## GaN(101̄0) with every surface Ga capped by one NH₂ and every surface N by one H, reaction N-H* + WF6 → N-WF5* + HF (first ligand exchange), simulation cell of area 0.99 nm²
r2SCAN+rVV10 results
remark: includes a rearrangement of the surface; other bonds change too
zero-point energy correction to the adsorption energy before reaction: 0.06 eV

## α-AlF3(01-12) with one added AlF3 unit, ligand transfer F* + AlCl(CH3)2 → Cl* + AlF(CH3)2, which hands Cl to the added Al atom (originally bonded to 5 F; already with 2 Cl in place of as many F), 1.92 nm² cell
r2SCAN+rVV10 results
zero-point correction to the adsorption energy before reaction: 0.02 eV
ΔE_ZPE for the reaction, from isolated reactants to isolated products: -0.01 eV

## bare Ir(111), reaction Cu(acac)2 → Cu(acac)* + acac* (dissociative adsorption), 1.02 nm² cell
r2SCAN+rVV10 results
remark: a bond of the adsorbed molecule has already changed
zero-point energy correction to the adsorption energy before reaction: -0.03 eV

## adsorbate-free AlN(101̄0), reaction CBr4(g) → CBr3* + Br* (dissociative adsorption; CBr3 goes to the Al atom and Br to the N atom) at two bonded surface atoms (bare Al and bare N), simulation cell of area 1.23 nm²
r2SCAN+rVV10 results
zero-point energy correction to the adsorption energy before reaction: 0.01 eV

## hydroxylated wz-ZnO(0001) with 5.6 bridging OH per nm², reaction O-H* + Ti(OiPr)4 → O-Ti(OiPr)3* + iPrOH (first ligand exchange), surface supercell of 1.08 nm²
r2SCAN+rVV10 results
remark: the polar slab has an unscreened field
zero-point energy correction to the adsorption energy before reaction: 0.01 eV
change in zero-point energy from the separated reactants to the separated products: 0.06 eV

## bare Cu2O(111), reaction TiCl4 → TiCl3* + Cl* (dissociative adsorption), simulation cell of area 1.24 nm²
r2SCAN+rVV10 results
remark: includes a rearrangement of the surface; other bonds change too
zero-point energy correction to the adsorption energy before reaction: 0.01 eV

## F-terminated Ge(111) with one F per top-layer Ge atom, etch step (*Ge)2GeF2 + HCl(g) → (*Ge)GeClF2 + *GeH (HCl breaking the Ge-Ge back bond; once the site has reacted with 1 F2), cell area 1.25 nm²
r2SCAN+rVV10 results
remark: an adsorbed atom starts beneath the surface
zero-point correction to the adsorption energy before reaction: 0.05 eV

## bare W(110) facet, reaction TiCl4 → TiCl3* + Cl* (dissociative adsorption), surface supercell of 1.13 nm²
r2SCAN+rVV10 results
remark: a more strongly bound state lies off this path
zero-point energy correction to the adsorption energy before reaction: 0.00 eV

## pristine bixbyite In₂O₃(111), etch step *InF + HF(g) → *InF-F + H (on 1 O) (HF splitting its H-F bond; once the site has reacted with 1 HF), in-plane cell area of 1.78 nm²
r2SCAN+rVV10 results
ZPE correction to the reactant adsorption energy: 0.05 eV
ZPE correction to the reaction energy (separated reactants → product): 0.11 eV